DFT results

Crystal	Space group	Case	Method	Mean atomic volume [A^3/atom]
rhombohedral titanium vanadium carbide Ti2V2C3	R3m	under biaxial strain of +2% in the (0001) plane	r2SCAN	10.9